optB88-vdW//rev-vdW-DF2 predicts that CH3N(CH2)CH3* → CH3N(CH)CH3* + H* over the clean Al-terminated D023-ZrAl3(110) surface (remark: not checked against measurements) has a reaction energy E_rxn, non-interacting separate adsorbates of 0.84 eV. rev-vdW-DF2 predicts that the elementary step SiCl* → Cl* + Si* on the (110) surface of CoSi2 terminated by both Co and Si (remark: not checked against measurements) has a reaction energy E_rxn, non-interacting separate adsorbates of 0.43 eV. rev-vdW-DF2 on r2SCAN+rVV10 geometries gives the reaction Si-O + CH3OH → Si-OCH3 + H-O of one molecule with one Si-O bond in amorphous La2Si2O7 (at one 1.64 Å bond picked as typical, with the attacked Si bonded to 4 O, and the leaving O to 1 Si and 2 La at angles of 86° and 165° to the bond) (remark: the same calculation in r2SCAN+rVV10 missed its lab check on reaction energies; a learned potential made the glass; other bonds change too; the search is unsure in glasses with a metal; the molecule splits at another bond first) an overall reaction energy from the free gas molecule and guest-free glass to the product (negative if downhill) of 1.12 eV. RPBE//r2SCAN+rVV10 gives the reaction O-Si(SiCl3)Cl2* + H2O → O-SiCl2(OH)* + SiHCl3 (co-reactant's ligand exchange; following O-H* + Si2Cl6 → O-Si(SiCl3)Cl2* + HCl; the grafted Si is bonded to one O of the surface; SiCl3 = trichlorosilyl) on α-cristobalite SiO2(101) at a hydroxyl coverage of 4.9 nm⁻² (one OH per silanol Si) (cell area 1.63 nm²) (remark: not checked against measurements; other bonds change too) a final-state energy with the by-product desorbed, referenced to the isolated reactants of -1.16 eV, a net energy change for adsorption plus surface reaction, starting from separated reactants and excluding product desorption of -0.90 eV and a desorption energy of the gas-phase product of -0.26 eV. r2SCAN+rVV10//rev-vdW-DF2 gives the elementary step SiH3OCH3* → SiH2OCH3* + H* on the Si-terminated (210) surface of HfSi (cell with b < c < a) (remark: not checked against measurements) a reaction energy E_rxn, non-interacting separate adsorbates of -0.09 eV. r2SCAN+rVV10//rev-vdW-DF2 predicts that the reaction NH3* → NH2* + H* on Ir(211) precovered with 1.6 acac per nm² (1.82 nm² cell, acac: acetylacetonate) (remark: not checked against measurements; the layer rearranges into a lower form than its reference; the layer has a lower arrangement that the search missed; the search may have missed a lower arrangement of the layer) has a reaction energy E_rxn, non-interacting separate adsorbates of -0.53 eV. HSE06-D3(BJ)//r2SCAN+rVV10 gives the reaction O-H* + SiH2(NEt2)2 → O-SiH2(NEt2)* + HNEt2 (first ligand exchange) on hydroxylated monoclinic HfO2 (-111) with terminal OH, bridging OH and H2O densities of 2.3, 2.3 and 2.3 nm⁻² respectively (1.31 nm² supercell) (remark: not checked against measurements; other bonds change too) an energy change on going from the separated reactants to the separated products of -0.51 eV, an E_rxn with the gaseous product still adsorbed, relative to the separated reactants of -0.97 eV and a desorption energy of the gaseous product of 0.45 eV. HSE06-D3(BJ)//r2SCAN+rVV10 predicts that the reaction GaCl3(g) → GaCl2* + Cl* (dissociative adsorption; GaCl2 goes to the Sb atom and Cl to the Al atom) at two bonded surface atoms (bare Al and bare Sb) on clean AlSb(110) surface (1.61 nm² supercell) (remark: not checked against measurements; other bonds change too) has a product energy referenced to the separated reactants of -2.45 eV. r2SCAN+rVV10//rev-vdW-DF2 predicts that the surface reaction CH3N(CH3)CH2CHN(CH3)CH3(a) → CH3N(CH3)CHCH2(a) + N(CH3)2(a) on NiSi(010) terminated by both Ni and Si atoms (cell with b < a < c) (remark: not checked against measurements) has a reaction energy E_rxn, non-interacting separate adsorbates of -0.97 eV. r2SCAN+rVV10//rev-vdW-DF2 predicts that the reaction Ta((CH3)3CN)(N(CH3)2)3* → Ta(N(CH3)2)3* + (CH3)3CN* on N-terminated ε-TaN(10-11) (remark: this method puts whole depositions too far uphill) has a reaction energy E_rxn, non-interacting separate adsorbates of -1.48 eV. RPBE//rev-vdW-DF2 gives the reaction CH3CHCH2* → CH3CHCH* + H* on Si/Ti-terminated C54-TiSi2(131) (axes a < b < c) (remark: not checked against measurements) a reaction energy E_rxn, non-interacting separate adsorbates of 0.21 eV. HSE06-D3(BJ)//r2SCAN+rVV10 with a CCSD(T) cluster correction predicts that the etch step (*N)SiF3 + HCl(g) + NH3(g) → *NH + NH3(g) + SiClF3(g) (HCl breaking the last Si-N back bond, with NH3 as the proton's relay; once the site has reacted with 2 HF) on β-Si3N4(0001) with surface group densities of 6.0 nm⁻² for NH2 and 6.0 nm⁻² for NH (cell area 1.50 nm²) (remark: not checked against measurements) has a ΣE(isolated products) − ΣE(isolated reactants) of -0.10 eV, an energy of reaction from infinitely separated reactants to surface-bound products prior to desorption of -1.31 eV and an E_des (both gaseous products together) of 1.21 eV. RPBE//rev-vdW-DF2 gives CH3OH* dissociating to CH3* + OH* on Rh(211) carrying 1.7 preadsorbed (EtCp) per square nanometre (supercell area of 1.78 nm²) (remark: not checked against measurements) a reaction energy E_rxn, non-interacting separate adsorbates of -0.89 eV. RPBE//r2SCAN+rVV10 predicts that the reaction GaCH3* → Ga* + CH3* (decomposition of an adsorbed fragment; the group's CH3 moves to a surface Ge atom that is two bonds from its site) bridging the two atoms of one dimer (Ge and Ge) on clean Ge(001)-(2×1) apart from the reaction site (2.56 nm² supercell) (remark: not checked against measurements; the initial surface has a lower form; the surface rearranged as it relaxed) has a reaction energy (negative = exothermic) of -0.74 eV. r2SCAN+rVV10 predicts that the reaction O-InMe(dmp)* + H2O → O-In(OH)(dmp)* + CH4 (co-reactant's ligand exchange; following O-H* + InMe2(dmp) → O-InMe(dmp)* + CH4; the grafted In is bonded to one O and one OH of the surface; dmp = 3-dimethylaminopropyl) on hydroxylated wurtzite ZnO(0001) (5.6 bridging OH nm⁻²) (1.08 nm² supercell) (remark: not checked against measurements; other bonds change too; the polar slab has an unscreened field; the reference surface relaxed to a lower form) has an energy change on going from the separated reactants to the separated products of -0.58 eV, an E_rxn with the gaseous product still adsorbed, relative to the separated reactants of -0.70 eV and a desorption energy of the gaseous product of 0.12 eV. r2SCAN+rVV10 predicts that the reaction Ta(NMe2)5 → Ta(NMe2)4* + NMe2* (dissociative adsorption) on pristine W(110) surface (1.13 nm² supercell) (remark: not checked against measurements; other bonds change too) has a product energy referenced to the separated reactants of -3.58 eV.